Q: What does LDA give for Y<sub>31</sub>NbAg<sub>32</sub> (space group Im-3m)?
A: The mass per unit volume is 7.44 g cm⁻³, the formation energy ΔE<sub>cp</sub> relative to the most competing phases is 31 meV/atom and the total density of states (TDOS) at E<sub>F</sub> is 0.61 per eV per atom.

Task: estimate the r2SCAN+rVV10 result for La<sub>3</sub>InTe<sub>6</sub> (space group Pnnm).
Answer: mass per unit volume 6.51 g cm⁻³, formation energy ΔE<sub>cp</sub> relative to the most competing phases 9 meV/atom and crystal binding energy relative to isolated atoms 4.55 eV/atom

Task: estimate the r2SCANh result for MoCd<sub>7</sub>Sn<sub>8</sub>Sb<sub>8</sub>As<sub>8</sub> (space group P1).
Answer: mass per unit volume 5.72 g cm⁻³ and formation energy ΔE<sub>cp</sub> relative to the most competing phases 91 meV/atom

Q: What does r²SCAN give for Pd<sub>14</sub>AgSb (space group P4/mmm)?
A: The mass per unit volume is 11.65 g cm⁻³, the formation energy ΔE<sub>cp</sub> relative to the most competing phases is 4 meV/atom, the crystal binding energy relative to isolated atoms is 4.05 eV/atom and the total density of states (TDOS) at E<sub>F</sub> is 1.17 per eV per atom.

Q: What does r2SCAN+rVV10 give for NbZnAl2 (space group P4/mmm)?
A: The mass per unit volume is 5.79 g cm⁻³, the crystal binding energy relative to isolated atoms is 4.32 eV/atom and the total density of states (TDOS) at E<sub>F</sub> is 0.365 per eV per atom.

Task: estimate the r2SCAN+U result for Sr<sub>8</sub>Cu<sub>7</sub>BeF<sub>32</sub> (space group Immm).
Answer: mass per unit volume 4.37 g cm⁻³ and formation energy ΔE<sub>cp</sub> relative to the most competing phases 36 meV/atom

Q: What does r2SCAN+U+rVV10 give for La4SnO8 (space group C2/m)?
A: The mass per unit volume is 6.05 g cm⁻³ and the formation energy ΔE<sub>cp</sub> relative to the most competing phases is 112 meV/atom.

Task: estimate the r2SCAN+rVV10 result for ordered Hg<sub>0.25</sub>Zn<sub>0.75</sub>Te (space group I-42m).
Answer: mass per unit volume 6.36 g cm⁻³, formation energy ΔE<sub>cp</sub> relative to the most competing phases 5 meV/atom and crystal binding energy relative to isolated atoms 2.41 eV/atom

Task: estimate the r²SCAN result for Ho<sub>5</sub>BTe<sub>4</sub> (space group C2/m).
Answer: mass per unit volume 8.33 g cm⁻³, formation energy ΔE<sub>cp</sub> relative to the most competing phases 3 meV/atom and total density of states (TDOS) at E<sub>F</sub> 0.34 per eV per atom

Task: estimate the r²SCAN result for eulytine-type Bi<sub>4</sub>Ge<sub>3</sub>O<sub>12</sub>.
Answer: mass per unit volume 7.06 g cm⁻³, formation energy ΔE<sub>cp</sub> relative to the most competing phases -25 meV/atom and crystal binding energy relative to isolated atoms 4.49 eV/atom
Measurements on Bi4Ge3O12 (I-43d) find a density of 7.13 g/cm³ (undoped).

Task: estimate the r²SCAN result for HfZrTc2 (space group Fm-3m).
Answer: mass per unit volume 11.12 g cm⁻³, formation energy ΔE<sub>cp</sub> relative to the most competing phases 0 meV/atom, crystal binding energy relative to isolated atoms 6.59 eV/atom and total density of states (TDOS) at E<sub>F</sub> 0.81 per eV per atom

Task: estimate the r²SCAN result for ZnSnBi<sub>2</sub> (space group I-42d).
Answer: mass per unit volume 7.20 g cm⁻³, formation energy ΔE<sub>cp</sub> relative to the most competing phases 47 meV/atom, crystal binding energy relative to isolated atoms 2.28 eV/atom and total density of states (TDOS) at E<sub>F</sub> 0.05 per eV per atom

Q: What does r2SCAN+rVV10 give for CaCuO<sub>2</sub> (space group P4/mmm)?
A: The mass per unit volume is 4.89 g cm⁻³, the formation energy ΔE<sub>cp</sub> relative to the most competing phases is 8 meV/atom and the crystal binding energy relative to isolated atoms is 5.07 eV/atom.

Task: estimate the r²SCAN result for Gd<sub>4</sub>Te<sub>7</sub> (space group P2).
Answer: mass per unit volume 7.45 g cm⁻³, formation energy ΔE<sub>cp</sub> relative to the most competing phases 20 meV/atom and crystal binding energy relative to isolated atoms 4.40 eV/atom

Task: estimate the r2SCAN+rVV10 result for Bi<sub>2</sub>TeS<sub>2</sub> (space group R3m).
Answer: mass per unit volume 7.03 g cm⁻³, formation energy ΔE<sub>cp</sub> relative to the most competing phases 21 meV/atom and crystal binding energy relative to isolated atoms 3.13 eV/atom

Q: What does r²SCAN give for Sr2B2O5 (space group P21/c)?
A: The mass per unit volume is 3.74 g cm⁻³, the formation energy ΔE<sub>cp</sub> relative to the most competing phases is 3 meV/atom and the crystal binding energy relative to isolated atoms is 6.38 eV/atom.